YbIn₂ in P6₃/mmc by r2SCAN → relative increase in electrical resistivity with temperature at 300 K 0.34 % per K, electrical resistivity at 77 K 4.1 μΩ cm, ρ_wire (8 nm, 300 K, best of three axes) 49 μΩ cm, electronic mean free path λ at T = 300 K weighted by contribution to the current 24 nm, Drude momentum relaxation time at 300 K 43 fs, κe (Wiedemann–Franz, 300 K) 37 W m-1 K-1
Sr₃YRhO₆ in R3̄c, at T = 300 K by r2SCAN → frequency below which phonons contribute 50% of κL 78 cm^-1, frequency below which phonons contribute 90% of κL 201 cm^-1